DFT results

We ran RPBE on r2SCAN geometries on substitutional Pt on the Ir site at the maximum of the generalized stacking fault energy (GSFE) curve for 1/6[11-2] slip on the (111) plane in Ir (iridium) [Fm-3m, No. 225] (remark: not checked against measurements) and found that its segregation energy at the site closest to the fault plane (negative = bound) is -0.156 eV. We ran LAK on r2SCAN geometries on an In atom (bonded to 5 O; to 6 O without the defect; 2.42 Å from the defect) at an O vacancy (charge 0; the missing O was bonded to 3 In and 1 Zn; nearest metals In at 1.5 Å, In at 2.0 Å, In at 2.4 Å, Zn at 2.5 Å and Zn at 3.1 Å) in InGaZnO4 in the amorphous state (remark: such values missed their lab check, which had only other elements; a learned potential made the glass) and found that its quadrupole coupling constant C_Q of ¹¹⁵In is -111 MHz. We ran r2SCAN meta-GGA on the antiphase boundary on (1 0 0) with displacement vector 1/3[0 0 1] in C11b MoSi2 (remark: not checked against measurements) and found that its antiphase boundary energy γ_APB is 2.256 J m⁻². When the band of the wag of AsH2 bonded to Si (one mode per cell) at the reacting site after the step AsH3(g) → AsH2* + H* (at the two atoms of one dimer (bare Si and bare Ge)) on clean Si(001)-2×1 (2.4 nm² cell) is calculated with rev-vdW-DF2 (remark: not checked against measurements; the product may have lower forms), the infrared intensity I⊥ (per cell, field perpendicular to the surface plane) is 5.4 km/mol. We ran harmonic transition-state theory on RPBE//rev-vdW-DF2 on CHNCH* dissociation into HCN* and CH* on the Al/Co-terminated CoAl(110) surface and found that its log10 of the forward rate coefficient in s⁻¹ at 200 °C is 9.8, its log10 of the forward rate coefficient in s⁻¹ at 300 °C is 10.5, its log10 of the forward rate coefficient in s⁻¹ at 400 °C is 11.0 and its common logarithm of the rate constant of the back reaction in s⁻¹ per site, at 300 °C and unit coverages is -2.2. We ran optB88-vdW//rev-vdW-DF2 on the O-transfer step from adsorbed COOH to the Co(0001) surface, COOH* → COH* + O* (remark: the same calculation in rev-vdW-DF2 missed its lab check) and found that its reaction barrier measured from the adsorbed reactant is 0.91 eV. When O-deficient site (V_O) with added S close to the a-HfO2/a-In3GaZn2O8 interface (0.5 Å into the a-In3GaZn2O8 from interface 1) is calculated with r2SCAN meta-GGA (remark: one site in one model; a lower structure may be missing; not checked against measurements), the sulfur binding energy (positive when bound, relative to the free atom) for a charge-conserving reaction at q = +2 is 2.46 eV, the dissociation energy for release of a free S atom, EF = E_VBM of a-In3GaZn2O8 is 2.46 eV and the S binding energy with EF at midgap of a-In3GaZn2O8 (free-atom reference, positive = bound) is 3.05 eV. We ran r2SCAN+rVV10 on Ni 6-atom cluster supported on TiN(111) with a complete O layer occupying the next layer of N sites (most stable structure located, not reacted with the substrate) (remark: this method missed its lab check; rests on an intact structure that is metastable against reacting with the surface; an idealized termination) and found that its energy to split into supported clusters of 4 and 2 atoms is 1.79 eV. When Ru2Al3 [I4/mmm, No. 139] (no deviation from stoichiometry) is calculated with PBEsol + transition-state theory with r2SCAN vibrations (remark: the same calculation in r2SCAN missed its lab check on diffusion in compounds; a lower path may exist; uses lower magnetic states in which it wasn't relaxed), the activation energy for net-transport (non-tracer) diffusion of Al along the c axis at 300 °C is 4.24 eV, the log10 of the mass-transport (non-tracer) diffusion coefficient of Al along the c axis in cm²/s at 100 °C is -57.6, the log10 of the mass-transport (non-tracer) diffusion coefficient of Al along the c axis in cm²/s at 300 °C is -37.7 and the log10 of the mass-transport (non-tracer) diffusion coefficient of Al along the c axis in cm²/s at 400 °C is -32.1. When the second intermediate in the aqueous cleavage of the Si-N bond of Si(NHSiH3)2F-NHSiH3 (a cluster model of silicon nitride) by H2O2 (keeping its O-O bond) (3 further explicit waters, etchant at 1 mol/L, associative path; at this point: adduct) is calculated with ωB97M-V/SMD//B3LYP-D4, the Si-N WBO (bond to leaving group) is 0.78, the IAO atomic charge at the Si centre is 1.78 e, the IAO charge on the leaving N is -1.17 e and the Si-O WBO (newly formed bond) is 0.53. We ran HSE06 (partly with r2SCAN force constants) + Boltzmann transport (3- and 4-phonon scattering) on AlN (aluminum nitride) (orientationally averaged) (remark: only informally compared with measurements) and found that its isotopically pure lattice thermal conductivity at 300 K is 341 W/m·K. We ran HSE06 on r2SCAN geometries on an O atom (bonded to 1 In, 1 Ga and 1 Zn; 3.20 Å from the defect) at interstitial H (charge -1; as a hydroxyl; nearest metals Ga at 2.4 Å, Ga at 2.4 Å, In at 2.6 Å, In at 2.6 Å and Ga at 3.0 Å) in a-InGaZnO (In:Ga:Zn = 1:3:2) (remark: such values missed their lab check; a learned potential made the glass; it may ionize in a larger cell; metals trap two of the electrons, and in HSE06 such forms are almost never as stable as charge +1) and found that its nuclear quadrupole coupling constant C_Q of ¹⁷O is 5.13 MHz. We ran r2SCAN+rVV10 on a C atom (in C4H11O2Si; bonded to 3 H and C) of the adsorbed product of the step O-Si(nPr)(OMe)2* + H2O → O-Si(nPr)(OH)(OMe)* + MeOH (earlier: Si(nPr)(OMe)3 binds at O-H and loses OMe as MeOH) on amorphous SiO2 with 4.1 OH groups/nm² (areal coverage of 0.69 per square nanometer) (remark: one small patch, and a learned potential made the glass; the surface is metastable, as it has a lower form; the product may have lower forms) and found that its bond distance R(C–H) is 1.09 angstrom, its bond distance R(C–C) is 1.52 angstrom and its height z (z = 0 at the top heavy atom of the adsorbate-free surface) is -0.6 angstrom. When subsurface interstitial O under the stepped Ru(10-15) surface (1.0 O atoms/nm², most stable site 2.15 to 4.3 Å deep) is calculated with RPBE on rescaled rev-vdW-DF2 geometries (remark: the same calculation in rev-vdW-DF2 missed its lab check on pure metals), the absorption energy (O referenced to gas-phase H2O − H2, negative = exothermic) is 3.64 eV and the ΔE relative to on-surface O is 4.19 eV. We ran ωB97M-V//r2SCAN+rVV10 on the reaction Sn(hfac)3* + F* → Sn vacancy + SnF(hfac)3(g) at a top Sn atom (originally bonded to 5 O and 1 F) on fluorinated (110)-oriented rutile SnO2 with a surface fluorine concentration of 9.3 atoms nm⁻² (lateral cell area of 1.29 nm²) (remark: not checked against measurements; a state may be metastable; crowded by its periodic images; sensitive to the slab's thickness) and found that its ΔE_des of the etch product is 3.49 eV. When YCo2Si2 [I4/mmm, No. 139] (r2SCAN-relaxed structure) is calculated with DFT (PBEsol), the ballistic conductance per unit area across the (001) plane is 0.610 ×10¹⁵ S/m², the ballistic conductance per unit area across the (100) plane is 0.486 ×10¹⁵ S/m², the ballistic conductance per unit area across the (110) plane is 0.483 ×10¹⁵ S/m², the ballistic conductance per unit area across the (101) plane is 0.515 ×10¹⁵ S/m² and the ballistic conductance per unit area across the (111) plane is 0.505 ×10¹⁵ S/m².